DFT results

elementary step cyclo[C(CHCH)CCHCHCHCH]* + O* -> cyclo[C(CHCH)CCCHCHCH]* + OH* on the Mo(321) surface; RPBE//rev-vdW-DF2; transition-state energy relative to the separately adsorbed reactants 1.04 eV
the reaction Ru(C2H5)* + H* → Ru* + C2H6* on Ru(10-11); optB88-vdW//rev-vdW-DF2 (remark: the same calculation in rev-vdW-DF2 missed its lab check; the saddle is only one stage's, and another may be higher; DFT didn't follow the whole path); transition-state energy relative to the separately adsorbed reactants 1.01 eV